Calculated properties

Ni8Sn [I4/mmm] by SevenNet-l3i5 (machine-learned potential) (remark: without LO-TO splitting) -> ω_max(Γ) 254 cm⁻¹
Cd2Zn3SSe4 [R3m], biaxially strained by -4.5% in the (11-20) plane, cell otherwise fixed by PBEsol (remark: without LO-TO splitting) -> ω_max(Γ) 355 cm⁻¹